DFT results

At the evGW@r2SCAN level, CuAgAsO3 (space group No. 7) shows a calculated band-gap energy of 2.22 eV.
According to DD-r2SCANH, Ge2H6O2S (space group No. 63) (-1.5% uniaxial strain along [010]) has a calculated band-gap energy of 5.85 eV.
At the PBEsol level, LaCuCdAs2 (space group No. 156) shows an enthalpy of formation of -0.65 eV atom⁻¹.
At the rev-vdW-DF2 level, HfSn2PtS8 (space group No. 156) shows an average volume per atom of 21.9 Å³/atom.
According to PBEsol, Ru4IrCo (space group No. 156) (-0.8% uniaxial strain along [11-20]) has an average strain perpendicular to the loading direction of 0.193 %.
At the PET-OMat-S (machine-learned potential) level, Ti7Ni6 (space group R-3m) (-0.75% biaxial strain in the (0001) plane) shows an average volume per atom of 13.6 Å³/atom.
At the PBEsol+DMFT level, Cu2MoSe4 (space group No. 39) shows a max. long-lived d moment (PM state) of 0.322 Bohr magnetons, a max. instantaneous d moment of 1.814 Bohr magnetons and a quasiparticle mass renormalisation of 1.190.
According to r2SCAN, TiTa4Mn5 (space group No. 123) has a K_0 of 239 GPa.
At the HSE06 level, CrFeB4 (space group P6/mmm) (remark: doubtful: it relaxed to a cell whose proportions differ from the given one's by over 8%) shows an average volume per atom of 8.1 Å³/atom.
At the HSE06 level, thortveitite (Sc2Si2O7) (space group C2/m) (at 3 GPa) shows a conduction-band effective mass of 1.75 m0.
At the HSE06+D3 level, LaFCl2 (space group No. 194) (+0.8% biaxial strain in the (0001) plane) (remark: doubtful: two programs disagree under rev-vdW-DF2) shows a calculated smallest valence-to-conduction band gap at the same k-point of 6.017 eV.
At the PET-OMat-S (machine-learned potential) level, TiMo3W2PtIr (space group No. 6) shows a VRH shear modulus G of 86.03 GPa, a Hill-averaged Young's modulus of 231.6 GPa, a ν_H of 0.346, a longitudinal wave speed c_L in a polycrystal of 5.028 km s⁻¹, a transverse acoustic velocity v_T in polycrystalline form of 2.441 km s⁻¹ and an elastic-constant Debye temperature T_D of 326.3 K.